First-principles data

[DFT-HSE06] cubic Sr3AsSb (Pm-3m), P = 1.5 GPa: calculated Eg (direct) = 0.904 eV
[LDA+SOC] tetragonal ZnCu2SnO4 (P4mm) (remark: doubtful): density of states N(E) averaged over approximately EF ± 0.2 eV = 0.293 states/eV per atom